{"formula": "cubic MgO (100) slab model (rock salt, Fm-3m, 8 cation layers, no substrate)", "case": "2 by 2 cell, each surface having taken up 2 NH3 for every 35 Å²", "xc": "r2SCAN+rVV10", "remark": "not checked against measurements; sensitive to the arrangement of H; the k-mesh can miss a band edge", "IP (average of both sides) [eV]": 3.58, "electron affinity E_vac − EC (avg. of both sides) [eV]": 0.65, "calculated E_gap (counting any surface states) [eV]": 2.92}
{"formula": "substrate-free ultrathin film of anatase-type TiO2 (parent space group I41/amd, (101) orientation, 3 cation layers)", "case": "clean surface", "xc": "one-shot HSE06 on r2SCAN+rVV10 orbitals and geometries", "remark": "not checked against measurements; the k-mesh can miss a band edge", "IP (average of both sides) [eV]": 8.50}